We ran r2SCAN+rVV10 on one Ne atom in amorphous SiOC (9 at.% C, no H, modeled as Si42C10O64) (most stable site in a single supercell, center 3 Å from the nearest unperturbed host atom, shortest guest–host distance d(Ne–O) = 3.01 Å, static) (remark: the glass is a bond-switching model) and found that its q_Bader(Ne) is -0.01 e, its greatest distance moved by any atom of the glass is 0.01 Å and its strain energy of the glass network is 0.00 eV.
When one Ne atom in amorphous HfO2 (at one cell's lowest site, centred 1.71 Å from the nearest atom of the undisturbed glass, closest contact Ne to O 2.43 Å, at rest) is calculated with r2SCAN+rVV10 (remark: a learned potential made the glass; bonds of the glass change), the q_Bader(Ne) is -0.06 e, the greatest distance moved by any atom of the glass is 0.84 Å and the strain energy of the glass network is 0.53 eV.
When one Ne atom in a-SiCN:H with 21 at.% H (modeled as Si46N32C26H28) (TS, one cell's bottleneck, 6 Si/3 C/3 N ring, center 1.47 Å from nearest pristine-glass atom, min. contact 1.87 Å (Ne–H)) is calculated with r2SCAN+rVV10 (remark: the glass is a bond-switching model), the q_Bader(Ne) is -0.07 e, the greatest distance moved by any atom of the glass is 0.42 Å and the strain energy of the glass network is 0.66 eV.
We ran r2SCAN+rVV10 on one Ne atom in amorphous Nb2O5 (at one cell's bottleneck, in a ring of 7 Nb and 7 O atoms, centred 1.89 Å from the nearest atom of the undisturbed glass, closest contact Ne to O 2.26 Å, at the transition state) (remark: a learned potential made the glass) and found that its q_Bader(Ne) is -0.04 e, its greatest distance moved by any atom of the glass is 0.46 Å and its strain energy of the glass network is 0.50 eV.
When one Ne atom in amorphous SiOCN (hydrogen content 11 at.%, cell composition Si40O40N18C10H14) (most stable site in a single supercell, center 2.88 Å from the nearest unperturbed host atom, shortest guest–host distance d(Ne–H) = 2.87 Å, static) is calculated with r2SCAN+rVV10 (remark: the glass is a bond-switching model), the q_Bader(Ne) is -0.01 e, the greatest distance moved by any atom of the glass is 0.05 Å and the strain energy of the glass network is 0.00 eV.